DFT results

1. cesium hexafluoroantimonate(11$\bar{2}$0) surface (#148), 11.3 Å slab: GGA-PBE (remark: doubtful: it includes the strain energy of another functional's geometry) surface energy γ 0.05 J m-2